First-principles data

migration of Mg atoms along the symmetric Σ7 [1̄11] tilt grain boundary on the (321) plane in fcc Al | r2SCAN (remark: this method missed its lab check) | E_segr vs the solute in its ground-state site in bulk Al (<0 = bound) -0.39 eV